Simulation summary

- Ba2CaPt7B2 (10-14) in R-3m, outermost layer Ba, subsurface B: r2SCAN isotropic surface stress f (tensile positive) 2.5 N/m
- LaCuOSe (100) in P4/nmm, outermost layer LaCuOSe, subsurface LaCuOSe: r2SCAN isotropic surface stress f (tensile positive) 0.2 N/m